DFT results

When the step along [01-1] (that of faces tilted towards (111)) on the (211) surface of W (space group Im-3m) (unreconstructed, one layer high, from the vicinal (533) surface with terraces 14.6 Å wide) is calculated with DFT-PBEsol, the decrease in step formation energy per step period upon structural relaxation is 162 meV, the excess broken bonds over the flat terrace per repeat unit of the step edge (bond length ≤ 3.28 Å) is 1.33, the step-edge repeat length is 4.46 Å and the step height h is 1.29 Å.
When the step edge parallel to [0001] between (10-10) terraces of hexagonal Co (space group P63/mmc) (unreconstructed, terrace ending in a close pair of planes, one layer high, from the vicinal (2-1-10) surface with terraces 3.7 Å wide, lowest-energy edge termination in PBEsol, whose least coordinated atom is Co with 7 neighbours) is calculated with DFT-PBEsol, the decrease in step formation energy per step period upon structural relaxation is 52 meV, the excess broken bonds over the flat terrace per repeat unit of the step edge (bond length ≤ 2.92 Å) is 3, the step-edge repeat length is 3.96 Å and the step height h is 2.13 Å.